At the r2SCAN on r2SCAN+rVV10 geometries level, intact adsorbed Me2NNH2 on α-cristobalite SiO2(101) slab with single (Q3) silanols at a coverage of 4.9 nm⁻² (surface coverage 0.61 nm⁻²) shows an adsorbate-induced VL shift vs. the surface before adsorption of -0.84 eV.